compound  space group  case  theory  remark  result
TiO$_2$ in the amorphous state  -  reaction Ti-O + CH3OH → Ti-OCH3 + H-O of one molecule with one Ti-O bond, for one representative 1.95 Å Ti–O bond, attacked Ti coordinated by 6 O, leaving O by 3 Ti, at 107° and 135° to the breaking bond  r²SCAN+rVV10  this method missed its lab check on reaction energies; a learned potential made the glass; other bonds change too; the search is unsure in glasses with a metal; the attacked bond doesn't fully break  free energy of reaction (each gas at 1 bar, 25 °C) 3.19 eV; free energy of reaction (each gas at 1 bar, 400 °C) 3.99 eV; free energy of reaction (each gas at 1 bar, 900 °C) 5.01 eV
hydroxylated monoclinic HfO2(-111), with 2.3 terminal OH, 2.3 bridging OH and 2.3 H2O per nm²  -  surface O atom (bonded to 2 H and Hf; donating an H bond to F; 0.2 Å below the adsorbate-free surface's top heavy atom) beside reacted hexafluorobutadiene (split into F (on Hf) and C4F5 (on O)), coverage 0.76 per nm²  r²SCAN+rVV10  other products may be lower  shortest bond length O-H 0.97 Å; longest bond length O-H 0.98 Å; bond length O-Hf 2.32 Å; hydrogen-bond length from H to its acceptor (donated to F) 1.84 Å
diamond (carbon)  -  nearest-neighbor $\mathrm{Mg_{C}}$–$\mathrm{Sn_{C}}$ pair, charge +2, spin 1, about C3v symmetry, nucleus: C with 4 C at 1.53 to 1.55 Å, 2.37 Å from the atom with the most spin, mean of 3 alike  HSE  probably depends on the cell's size  principal ¹³C hyperfine value (smallest in size) 3.61 MHz; principal ¹³C hyperfine value (middle in size) 3.62 MHz; principal ¹³C hyperfine value (largest in size) 8.47 MHz; core-polarization part of the isotropic ¹³C hyperfine coupling -1.66 MHz
interstitial H near the Al$_2$O$_3$/In-terminated InAs(001) interface  -  2.0 Å into the InAs from interface 2, the lower cation-terminated (001) face of InAs against Al2O3, bonded to 1 As at charge +1, bonded to 1 In at charge -1  HSE  one site in one model; shallow levels aren't counted; includes a wider rearrangement of the stack  stable charge across the gap of InAs 1 e
interstitial H near the interface of Al2O3 on cation-terminated In0.5Ga0.5As(001)  -  0.1 Å into the amorphous Al2O3 from interface 1, the upper cation-terminated (001) face of In0.5Ga0.5As against Al2O3, bonded to 1 O at charge +1, bonded to 1 O at charge -1  HISS  one site in one model; one charge is only metastable; the H stays a proton, with its electrons on the stack's own atoms; its depth differs with its charge; the same calculation in HSE06 missed its lab check  transition level above valence band of In0.5Ga0.5As (+1/0) 1.54 eV; transition level above valence band of In0.5Ga0.5As (+1/-1) 1.29 eV
InGaZnO$_4$ (amorphous, low density, 4.75 g/cm³)  -  In atom (bonded to 6 O; to 5 O without the defect; 2.99 Å from the defect) at interstitial H (charge -1; as a hydroxyl; nearest metals Zn at 2.6 Å, Zn at 2.7 Å, In at 3.0 Å, Ga at 3.5 Å and In at 3.8 Å)  r²SCAN  not checked against measurements; a learned potential made the glass; the structure isn't a minimum in HSE06; metals trap two of the electrons, and in HSE06 such forms are almost never as stable as charge +1; includes a lasting rearrangement of the glass; without the cell's charged background, about 0.2 eV higher per unit of positive charge; with the core hole its sign may differ  initial-state In 1s binding-energy shift (relative to its element's mean in the defect-free film) 0.08 eV; initial-state In 1s binding-energy shift (relative to the same atom without the defect) 0.04 eV
zinc(II) oxide  -  nearest-neighbor $\mathrm{Ag_{Zn}}$–$\mathrm{Li_{Zn}}$ pair, charge -1, spin 1/2, about Cs symmetry, nucleus: Ag with 4 O at 2.02 to 2.31 Å, part of the defect and with the most spin  r²SCAN on HSE06 geometries  -  net spin on the atom (in its Voronoi cell) 0.369 electrons
vapor-phase ligand metathesis of WH(O)Cl$_3$ with BH$_3$ giving WH$_2$(O)Cl$_2$ and BH$_2$Cl  -  -  ωB97X-D3(BJ)  -  W-H distance (new bond in the first product) 1.68 Å; W-H Mayer bond order (new bond in the first product) 0.92; Hirshfeld charge on the W in the first product 0.60 e
the transition state of the gas-phase oxidative addition Ru(chd)(CO)2 + PH3 → RuH(PH2)(chd)(CO)2  -  singlet path, step 2 of 2; chd: 1,3-cyclohexadiene  ωB97X-D3(BJ)  -  magnitude of the imaginary frequency 281 cm-1; total Hirshfeld charge on the first reactant's atoms 0.18 e
amorphous In-Ga-Zn-O (In:Ga:Zn = 1:2:1)  -  O atom (bonded to 1 In, 1 Ga and 1 Zn at 1.81 to 2.19 Å), quenched sample no. 7, free of defects  r²SCAN  such values missed their lab check; a learned potential made the glass  quadrupole coupling C_Q of ¹⁷O 5.23 MHz; field-gradient asymmetry η 0.12
AlN(10$\bar{1}$0) slab, otherwise clean  -  reaction GaCl2* → GaCl* + Cl* (decomposition of an adsorbed fragment; the group's Cl moves to a surface Al atom that is three or more bonds from its site, and its Ga atom bonds to a surface N atom that is two bonds from its site) at two bonded surface atoms (Al-H and N-GaCl2), computational cell spanning 1.23 nm^2  r²SCAN+rVV10  the surface rearranged as it relaxed  Cl-Al distance at the transition state (a bond that the reaction forms) 2.72 Å; Ga-N distance at the transition state (a bond that the reaction forms) 1.99 Å; Ga-Cl distance at the transition state (a bond that the reaction breaks) 3.82 Å
free-standing Hf$_{0.5}$Zr$_{0.5}$O$_2$ slab (parent phase: tetragonal P42/nmc, orientation: (101), cation layers: 6)  -  indexed on a 3.6 × 3.6 × 5.2 Å cell, Hf and Zr in alternate planes, bare, doped with 1 Ta for Hf and 1 N for O per 45 Å² cell, dopants in the middle layers  r²SCAN on r²SCAN+rVV10 geometries  not checked against measurements; the doped film is only metastable  solution energy (taking up monoclinic TaON and giving off monoclinic HfO2) 0.545 eV per Ta; magnitude of the change on doping in the vacuum-level step 0.01 eV
MoO$_2$I$_2$* → MoO$_2$I* + I* on Mo(110) already carrying 14.3 × 10¹⁴ Zn adatoms/cm²  -  periodic surface cell of 1.12 square nanometres  harmonic transition-state theory on r²SCAN+rVV10//rev-vdW-DF2  the same calculation in rev-vdW-DF2 missed its lab check on clean surfaces' barriers; may be too fast, as any rise to the separated fragments isn't counted  log10 of the reaction probability per collision from the gas (300 °C) 0.0
C/1H-WSe$_2$ (one C atom, pristine free-standing monolayer)  -  -  r²SCAN+rVV10  barely checked against measurements; a lower state that displaces an atom of the sheet isn't counted  binding energy (at its deepest site, against the free atom, positive if bound) 3.94 eV
amorphous In-Ga-Zn oxide (In:Ga:Zn = 1:1:4)  -  In atom (with a share of the trapped electrons; neighbours O at 2.08, 2.09 and 2.12 Å; nearest metal In at 2.77 Å; 3.54 Å from the defect) at interstitial H (charge -1; as a hydroxyl; nearest metals Zn at 2.5 Å, Zn at 2.5 Å, In at 2.7 Å, Zn at 2.7 Å and Zn at 2.8 Å)  HSE06 on r²SCAN geometries  such values missed their lab check, which had only other elements; a learned potential made the glass; metals trap two of the electrons, and in HSE06 such forms are almost never as stable as charge +1; includes a lasting rearrangement of the glass  quadrupole coupling C_Q of ¹¹⁵In -212 MHz; field-gradient asymmetry η 0.68
copper  Fm$\bar{3}$m  antimony as a solute on the (100) face, (9 $\bar{1}$ 1) vicinal without reconstruction, 11.4 Å wide terraces separated by steps running along [011], Sb–Sb spacing 7.6 Å parallel to the steps  r²SCAN+rVV10 on rescaled PBEsol geometries  this method missed its lab check  binding energy to the step (from its best terrace site to its best step site, positive if it gathers at steps) 0.24 eV; change in the step energy per length (on moving the Sb from the terrace to the step) -31 meV/Å; log10 of the ratio of its best step site's occupancy to its best terrace site's (dilute Boltzmann estimate at 25 °C) 4.0; log10 of the ratio of its best step site's occupancy to its best terrace site's (dilute Boltzmann estimate at 200 °C) 2.5; log10 of the ratio of its best step site's occupancy to its best terrace site's (dilute Boltzmann estimate at 400 °C) 1.8